At the r2SCAN level, the 193Ir Mössbauer spectrum of rhombohedral Sc4CoIr2 (space group R-3m, No. 166) shows a QS(Ir) of 0.12 mm/s, a V_zz at the Ir nucleus of 0.75 ×10²¹ V/m² and an EFG asymmetry (Ir) of 0.57.
At the r2SCAN level, the 193Ir Mössbauer spectrum of hexagonal CaIr2Al9 (space group P6/mmm, No. 191) shows a QS(Ir) of -0.67 mm/s, a V_zz at the Ir nucleus of -4.33 ×10²¹ V/m² and an EFG asymmetry (Ir) of 0.00.
According to r2SCAN, the 193Ir Mössbauer spectrum of MgIr4 (space group I4/m) has a QS(Ir) of 1.23 mm/s, a V_zz at the Ir nucleus of 7.44 ×10²¹ V/m² and an EFG asymmetry (Ir) of 0.67.
According to r2SCAN, the 197Au Mössbauer spectrum of tetragonal TiNbRhAu (space group P4mm, No. 99) has a QS(Au) of -1.52 mm/s, a V_zz at the Au nucleus of -14.3 ×10²¹ V/m² and an EFG asymmetry (Au) of 0.00.
According to r2SCAN, the 197Au Mössbauer spectrum of tetragonal Pt4AuZn5 (space group P4/mmm, No. 123) has a QS(Au) of 1.15 mm/s, a V_zz at the Au nucleus of 10.9 ×10²¹ V/m² and an EFG asymmetry (Au) of 0.00.
According to r2SCAN, the 197Au Mössbauer spectrum of La2Pt4AuGa3 (space group P-4m2) has a QS(Au) of -0.28 mm/s, a V_zz at the Au nucleus of -2.61 ×10²¹ V/m² and an EFG asymmetry (Au) of 0.00.
At the r2SCAN level, the 197Au Mössbauer spectrum of Sr3Au2Ge2 (space group C2/m) shows a QS(Au) of 5.02 mm/s, a V_zz at the Au nucleus of 45.5 ×10²¹ V/m² and an EFG asymmetry (Au) of 0.50.